SiO<sub>2</sub> (amorphous, Si-CH<sub>3</sub> coverage 4.1 nm⁻²), Hf atom (bonded to 4 F, and to 2 O of the surface) of intact adsorbed HfF4, coverage = 0.69/nm2 by HSE06 ΔSCF on r²SCAN+rVV10 geometries (remark: not checked against measurements; one small patch, and a learned potential made the glass; less sure for a transition metal in a compound) -> Hf 4f7/2 CLS relative to Hf coordinated to 4 F in an isolated HfF<sub>4</sub> molecule -2.86 eV
Si dangling bond (backed by three Si) near the interface of SiO2 on Si(001) under 1.5% biaxial compression, d<sub>int</sub> = 0.9 Å (in Si, from interface #2) by TASK (remark: one site in one model; the same calculation in HSE06 failed its lab check) -> thermodynamic charge-state transition energy (0/-1) from the top of the silicon valence band 0.62 eV